Task: estimate the r2SCAN meta-GGA result for trigonal Ga5BP4Sb2 in P3m1.
Answer: formation energy per atom -0.1 eV atom⁻¹

Q: What does MACE-MPA-0 (machine-learned potential) give for Mn2V2Se3S3 in Pm?
A: The formation energy per atom is -0.7 eV atom⁻¹.